Task: estimate the PBE+D3(BJ) result for a free-standing 2D crystal of tungsten(IV) sulfide (WS₂).
Answer: ionization potential 5.69 eV